Simulation summary

| crystal | symmetry | case | theory | remark | result |
|---|---|---|---|---|---|
| Hf2VS4Te2 | - | Cl substituting for S (next to 1 Hf and 2 V) in a sheet, 1 in 12 | DFT (PBEsol) | doubtful | total magnetization of the cell 5.329 μ_B |
| FrI4Tl3 | Cmmm, #65 | zinc-on-thallium substitution (site 1 of 2), site fraction 1/12 | DFT (PBEsol) | - | total magnetization of the cell 1 μ_B; largest on-site spin moment 0.457 μ_B |
| H3CuZnO3Cl | P21/m | neutral H interstitial, 36-atom cell | PBEsol+SOC | - | total magnetization of the cell 2.99 μ_B; largest on-site spin moment 0.575 μ_B; maximum absolute local orbital moment 0.052 μ_B |
| KMg4Sb3 | P4/mmm, #123 | copper-on-magnesium substitution, site fraction 1/16 | DFT (PBEsol) | doubtful | total magnetization of the cell 0.250 μ_B; largest on-site spin moment 0.038 μ_B |
| Cs2F4Pd | P4/mmm, #123 | strontium-on-cesium substitution, site fraction 1/8 | DFT (PBEsol) | - | total magnetization of the cell 1 μ_B; largest on-site spin moment 0.160 μ_B |
| HgPb2Sr4 | R-3m, #166 | scandium-on-strontium substitution (7-fold site), site fraction 1/16 | MS-B86bl | doubtful: the moment doesn't fit the electron count, so bands are partly filled on this k-mesh | total magnetization of the cell 0.557 μ_B; largest on-site spin moment 0.079 μ_B |
| Cl2PdSe6 | P2_1/c, #14 | tellurium-on-chlorine substitution, Te doping level: 12.5% | DFT-LDA | doubtful | total magnetization of the cell 0.362 μ_B; largest on-site spin moment 0.137 μ_B |
| Br2CoO3Sb2 | - | fluorine-on-oxygen substitution (site 2 of 2) in a sheet, site fraction 1/12 | DFT (r2SCAN) | not the ground state | total magnetization of the cell 11 μ_B; largest on-site spin moment 2.519 μ_B |
| Sc2S3 | R-3 | neutral Sc vacancy (site 3 of 3), 30-atom cell | DFT (r2SCAN) | doubtful: the moment doesn't fit the electron count, so bands are partly filled on this k-mesh | total magnetization of the cell 2.751 μ_B; largest on-site spin moment 0.385 μ_B |
| Ba2MgP2 | Cmc2_1, #36 | neutral barium vacancy (9-fold site), simulation box of 30 atoms | DFT (PBEsol) | doubtful: the moment doesn't fit the electron count, so bands are partly filled on this k-mesh | total magnetization of the cell 0.575 μ_B; largest on-site spin moment 0.128 μ_B |
| CrMgPd6 | Pmmm, #47 | vanadium-on-chromium substitution, site fraction 1/4 | hybrid DFT (HSE06) | doubtful | total magnetization of the cell 4.555 μ_B |
| AsB6P5 | Cm, #8 | neutral phosphorus vacancy (site 4 of 5), simulation box of 24 atoms | mBEEF | - | total magnetization of the cell 0.999 μ_B; largest on-site spin moment 0.338 μ_B |
| MgZn2Se2Te | P3m1 | Bi substituting for Se (site 4 of 4), 1 in 12 | DFT (PBEsol) | doubtful | total magnetization of the cell 0.246 μ_B; largest on-site spin moment 0.047 μ_B |
| GaGeMn | P4/nmm, #129 | tin-on-gallium substitution, site fraction 1/8 | hybrid DFT (HSE06) | doubtful | total magnetization of the cell 30.96 μ_B |
| Ge3N8SiSn2 | Imm2, #44 | neutral tin vacancy, simulation box of 28 atoms | DFT (r2SCAN) | - | total magnetization of the cell 4 μ_B |
| Ca3O6U | R-3, #148 | copper-on-calcium substitution, site fraction 1/12 | DFT (PBEsol) | - | total magnetization of the cell 1 μ_B; largest on-site spin moment 0.539 μ_B |